DFT results

Calculations on CdSnSe (P3m1) with DFT-r2SCAN yield an E_f of -0.2 eV atom⁻¹. Calculations on Sc₂Ir (I4/mmm) with DFT-HSE06 yield a volume per atom of 20 Å³/atom. With BEEF-vdW, we obtain for NbWSSe₃ (P3m1) (+1.6% biaxial strain in the (0001) plane) an electronic density of states near the Fermi level (within about 0.2 eV) of 0.579 states/eV per atom, an energy relative to the unstrained structure of 6.213 meV/atom and an average in-plane stress (tensile positive) of 2.892 GPa. Calculations on Y₄AsBiSb₂ (Cmmm) (-2.4% biaxial strain in the (001) plane) with MACE-MPA-0 (machine-learned potential) yield a volume per atom of 28 Å³/atom. With DFT-HSE06, we obtain for ZnCuTeF (P4/nmm) a volume per atom of 17 Å³/atom. With GFN1-xTB (tight binding), we obtain for InGa3P4 (Pm) (at 6 GPa) (remark: without LO-TO splitting) a highest phonon wavenumber at q = 0 (without LO–TO splitting) of 396 1/cm. Calculations on MgSr₂Al₇ (P4̄m2) with r2SCAN+D3(BJ)-ATM yield an E_f of -0.2 eV atom⁻¹. Calculations on Na₄AuIBrCl (P2/m) (+0.8% uniaxial strain along [001]) with DFT-r2SCAN yield a lowest ω_opt(Γ) (< 0 if imaginary) of 37.28 1/cm, a mean high-frequency relative permittivity of 3.456 and a n_avg (long-wavelength limit, mean over directions) of 1.859. With DFT (LDA), we obtain for Al2SeSBr2 (P-1) (remark: doubtful: it relaxed to a cell whose proportions differ from the given one's by over 8%) a K_0 of 18 GPa. With M05-2X, we obtain for brookite (titania) (-0.8% uniaxial strain along [001]) a calculated minimum direct energy gap of 7.363 eV. Experimentally, unstrained TiO2 (brookite, Pbca) has a band gap of 3.0 eV. With optB86b-vdW, we obtain for SrCaSn₂Te₂S₂ (P2/m) (remark: doubtful: the cell and its end members may not have kept one structure) a ΔH_mix relative to SrCaSn₂Te₄ (P2/m) and SrCaSn₂S₄ (P2/m) of 113.5 meV/atom. With MACE-MPA-0 (machine-learned potential), we obtain for TaPd₅ (Cmmm) (+2.4% biaxial strain in the (010) plane) a volume per atom of 16 Å³/atom. With DFT-r2SCAN, we obtain for Mg₂SnSiN₄ (I4̄2m) (-3% uniaxial strain along [100]) (remark: without LO-TO splitting) a highest phonon wavenumber at q = 0 (without LO–TO splitting) of 789 1/cm. With DFT-r2SCAN, we obtain for WNb₂Mo₃ (P4/mmm) an electronic density of states near the Fermi level (within about 0.2 eV) of 0.485 states/eV per atom, a Drude plasma energy ħω_p averaged over directions of 7.306 eV, a basal-plane Drude plasma energy ħω_p of 7.566 eV, a c-axis Drude plasma frequency of 6.754 eV, a ρ_0λ averaged over transport directions of 8.036 10⁻¹⁶ Ω m² and an ab-plane ρ × λ of 7.567 10⁻¹⁶ Ω m². With DFT-r2SCAN, we obtain for As₄SiS₈ (F4̄3m) (at 0.5 GPa) a lowest ω_opt(Γ) (< 0 if imaginary) of 47.31 1/cm, a mean high-frequency relative permittivity of 10.08, a n_avg (long-wavelength limit, mean over directions) of 3.174 and a n_e − n_o of 0.000. With DFT-HSE06, we obtain for Sc₃GaN (Pm3̄m) an electronic density of states near the Fermi level (within about 0.4 eV) of 0.368 states/eV per atom.